DFT results

At the PBEsol at r2SCAN's lattice level, N on O's site next to Ta on Hf's site in HfO2 in Pca21 (charge 0, at a 4-fold site of O, C1 symmetry) shows a bond length N-Ta (at the defect) of 1.976 Å.